Simulation summary

We ran r2SCAN meta-GGA on substitutional Cu on the Pd site (CuPd) (site 1 of 3) in Sr<sub>2</sub>Pd<sub>4</sub>ZnP<sub>3</sub> (P-4m2, #115) (1 in every 16 substituted) and found that its cell length a is 4.276 Å, its c-axis length is 9.929 Å, its doped-site bond distance d<sub>avg</sub>, averaged over the 4 nearest neighbours is 2.451 Å and its relative change in volume per atom is -0.454 %.
When substitutional Fe on the Ni site (FeNi) (11-fold site) in Ni<sub>6</sub>HfGe<sub>4</sub> (P-6m2, #187) (1 in every 18 substituted) is calculated with r2SCAN meta-GGA, the cell length a is 6.746 Å, the c-axis length is 3.616 Å, the doped-site bond distance d<sub>avg</sub>, averaged over the 11 nearest neighbours is 2.577 Å and the relative change in volume per atom is -0.160 %.
We ran HSE06 hybrid DFT on zinc peroxide (Pa-3, #205) and found that its cell length a is 4.896 Å, its mass per unit volume is 5.510 g/cm^3, its average nearest-neighbor distance is 1.678 Å and its shortest interatomic distance is 1.460 Å. Measurements on ZnO2 (Pa-3) find a = 4.871 Å (cubic, X-ray diffraction) and a density of 5.5 g/cm³.
When substitutional Nb on the Ti site (NbTi) (3-fold site) in Ti<sub>2</sub>W<sub>2</sub>C<sub>3</sub> (R3m, #160) (1 in every 8 substituted) is calculated with r2SCAN meta-GGA, the cell length a is 3.056 Å, the c-axis length is 29.63 Å, the doped-site bond distance d<sub>avg</sub>, averaged over the 3 nearest neighbours is 2.102 Å and the relative change in volume per atom is 0.525 %.
When CoPt3 (R-3m) is calculated with DFT (PBEsol), the cell length a is 2.717 Å, the c-axis length is 26.50 Å, the mass per unit volume is 18.95 g/cm^3, the average nearest-neighbor distance is 2.616 Å and the shortest interatomic distance is 2.583 Å.
When MgNiSi (P4/nmm, #129) is calculated with r2SCAN meta-GGA, the cell length a is 3.861 Å and the c-axis length is 5.990 Å.
We ran r2SCAN meta-GGA on CdHg4Te5 (I-4) and found that its cell length a is 10.38 Å and its c-axis length is 6.589 Å.
We ran r2SCAN meta-GGA on Ba2SrRuO6 (R-3) (remark: not the ground state) and found that its cell length a is 6.092 Å and its c-axis length is 14.51 Å.
We ran DFT (PBEsol) on CaLaAuCu (F-43m, #216) and found that its cell length a is 7.197 Å.
When substitutional Zr on the Pd site (ZrPd) in FeSi-type PdAl (1 in every 16 substituted) is calculated with r2SCAN meta-GGA, the cell length a is 4.911 Å, the doped-site bond distance d<sub>avg</sub>, averaged over the 13 nearest neighbours is 2.884 Å and the relative change in volume per atom is 2.843 %.
When a (10-10) film of Ti<sub>2</sub>Rh<sub>3</sub>Cu (t<sub>film</sub> ≈ 7 Å, surface ∥ parent {211}_cubic) is calculated with DFT (PBEsol), the cell length a is 4.260 Å, the unit cell dimension b is 10.46 Å, the average nearest-neighbor distance is 2.505 Å and the thickness t measured between outermost atomic centres is 5.986 Å.
When Mn<sub>6</sub>Ge<sub>2</sub>P (P-62m, #189) is calculated with r2SCAN meta-GGA, the cell length a is 6.392 Å and the c-axis length is 3.394 Å.
When zinc(II) selenide (R3m, #160) is calculated with HSE06 hybrid DFT, the cell length a is 4.028 Å, the c-axis length is 29.69 Å, the mass per unit volume is 5.172 g/cm^3, the average nearest-neighbor distance is 2.468 Å and the shortest interatomic distance is 2.467 Å. Experimentally, ZnSe (F-43m) has a density of 5.26 g/cm³ (300 K).
When substitutional Ga on the Hg site (GaHg) (site 1 of 2) in Hg<sub>2</sub>GeSiAs<sub>4</sub> (I-4, #82) (1 in every 8 substituted) is calculated with r2SCAN meta-GGA, the cell length a is 5.931 Å, the c-axis length is 11.22 Å, the doped-site bond distance d<sub>avg</sub>, averaged over the 4 nearest neighbours is 2.520 Å and the relative change in volume per atom is -0.476 %.
We ran r2SCAN meta-GGA on substitutional P on the N site (PN) (next to 2 Al, 1 Ga and 3 Sc) in Sc<sub>2</sub>Ga<sub>3</sub>AlN<sub>6</sub> (C2/m, #12) (1 in every 18 substituted) and found that its cell length a is 10.17 Å, its unit cell dimension b is 3.102 Å, its c-axis length is 8.677 Å, its doped-site bond distance d<sub>avg</sub>, averaged over the 6 nearest neighbours is 2.360 Å and its relative change in volume per atom is 4.656 %.
When substitutional As on the Se site (AsSe) (site 1 of 4) in TiZr<sub>2</sub>TaSe<sub>8</sub> (C2/m, #12) (1 in every 16 substituted) is calculated with r2SCAN+D3(BJ), the cell length a is 25.26 Å, the unit cell dimension b is 3.660 Å, the c-axis length is 6.333 Å, the doped-site bond distance d<sub>avg</sub>, averaged over the 3 nearest neighbours is 2.568 Å and the relative change in volume per atom is -0.252 %.
We ran HSE06 hybrid DFT on BaCaCdAsBi (Cmc2<sub>1</sub>, #36) and found that its cell length a is 4.619 Å, its unit cell dimension b is 18.80 Å, its c-axis length is 7.324 Å, its mass per unit volume is 5.992 g/cm^3, its average nearest-neighbor distance is 3.014 Å and its mean separation ⟨d⟩ between arsenic and its 8 closest neighbors is 3.135 Å.
When ScPt<sub>2</sub>Zn (P6<sub>3</sub>/mmc, #194) is calculated with r2SCAN meta-GGA, the cell length a is 4.269 Å, the c-axis length is 8.596 Å, the mass per unit volume is 12.25 g/cm^3, the average nearest-neighbor distance is 2.643 Å and the shortest interatomic distance is 2.583 Å.
When substitutional Ge on the Ti site (GeTi) in antiferrodistortive STO (1 in every 8 substituted) is calculated with r2SCAN meta-GGA, the cell length a is 5.503 Å, the c-axis length is 7.795 Å, the doped-site bond distance d<sub>avg</sub>, averaged over the 6 nearest neighbours is 1.910 Å and the relative change in volume per atom is -0.949 %.
We ran DFT (PBEsol) on a (110) film of Ta4WRu (about 9 Å thick) and found that its cell length a is 4.511 Å, its unit cell dimension b is 9.737 Å, its average nearest-neighbor distance is 2.670 Å and its thickness t measured between outermost atomic centres is 6.706 Å.
When Hf<sub>3</sub>ZrO (Pm-3m, #221) is calculated with r2SCAN meta-GGA, the cell length a is 4.498 Å, the mass per unit volume is 11.73 g/cm^3, the average nearest-neighbor distance is 2.435 Å and the mean separation ⟨d⟩ between hafnium and its 2 closest neighbors is 2.249 Å.
We ran r2SCAN meta-GGA on CsLiI2 (Immm) and found that its cell length a is 4.741 Å, its unit cell dimension b is 8.317 Å, its c-axis length is 17.45 Å, its mass per unit volume is 3.800 g/cm^3, its average nearest-neighbor distance is 3.047 Å and its shortest interatomic distance is 2.741 Å.
We ran DFT (PBEsol) on TbPtP (P-6m2, #187) and found that its cell length a is 4.097 Å, its c-axis length is 3.813 Å, its mass per unit volume is 11.53 g/cm^3, its average nearest-neighbor distance is 2.590 Å and its shortest interatomic distance is 2.366 Å.
We ran r2SCAN meta-GGA on substitutional Li on the Mg site (LiMg) in MgZn<sub>4</sub>S<sub>4</sub>Se (Imm2, #44) (1 in every 5 substituted) and found that its cell length a is 3.873 Å, its unit cell dimension b is 3.862 Å, its c-axis length is 27.62 Å, its doped-site bond distance d<sub>avg</sub>, averaged over the 4 nearest neighbours is 2.398 Å and its relative change in volume per atom is -0.615 %.
When BaMg2AgGe (I4mm) is calculated with r2SCAN meta-GGA, the cell length a is 4.587 Å and the c-axis length is 12.12 Å.
We ran HSE06 hybrid DFT on Mg<sub>2</sub>Cd<sub>5</sub>ZnS<sub>8</sub> (Cm, #8) and found that its cell length a is 15.06 Å, its unit cell dimension b is 4.083 Å and its c-axis length is 14.17 Å.
When substitutional Se on the Te site (SeTe) (site 3 of 4) in GeBi<sub>4</sub>Te<sub>7</sub> (P-3m1, #164) (1 in every 21 substituted) is calculated with r2SCAN+rVV10, the cell length a is 4.350 Å, the c-axis length is 24.21 Å, the doped-site bond distance d<sub>avg</sub>, averaged over the 3 nearest neighbours is 2.878 Å and the relative change in volume per atom is -0.698 %.
When substitutional Ge on the Sb site (GeSb) (5-fold site) in Sr<sub>2</sub>Ir<sub>4</sub>SnSb<sub>3</sub> (C222, #21) (1 in every 9 substituted) is calculated with r2SCAN meta-GGA, the cell length a is 6.318 Å, the unit cell dimension b is 6.332 Å, the c-axis length is 10.84 Å, the doped-site bond distance d<sub>avg</sub>, averaged over the 5 nearest neighbours is 2.527 Å and the relative change in volume per atom is -1.152 %.
When substitutional vanadium on the Cd site in cadmium cyanamide (R-3m, #166) (with 12.5% vanadium) is calculated with HSE06 hybrid DFT, the cell length a is 3.536 Å, the c-axis length is 14.45 Å, the doped-site bond distance d<sub>avg</sub>, averaged over the 6 nearest neighbours is 2.249 Å and the relative change in volume per atom is -2.188 %.
When substitutional N on the O site (NO) (4-fold site) in zinc silicate (P-3m1, #164) (with 6.25% nitrogen) is calculated with r2SCAN meta-GGA, the cell length a is 5.950 Å, the c-axis length is 4.875 Å, the average nearest-neighbor distance at the doped site is 1.699 Å and the relative change in volume per atom is 0.025 %.
When Mo substituting for Fe (site 1 of 3) in Fe2PtPd (P2/m) (1 in 16) is calculated with DFT (PBEsol) (remark: doubtful), the cell length a is 5.357 Å, the unit cell dimension b is 2.678 Å, the c-axis length is 7.933 Å, the doped-site bond distance d<sub>avg</sub>, averaged over the 12 nearest neighbours is 2.674 Å and the relative change in volume per atom is 0.601 %.
When substitutional Zr on the Sc site (ZrSc) (11-fold site) in Sc<sub>4</sub>Pt<sub>2</sub>Zn (R-3m, #166) (1 in every 16 substituted) is calculated with r2SCAN meta-GGA, the cell length a is 4.617 Å, the c-axis length is 22.44 Å, the doped-site bond distance d<sub>avg</sub>, averaged over the 11 nearest neighbours is 3.045 Å and the relative change in volume per atom is 0.339 %.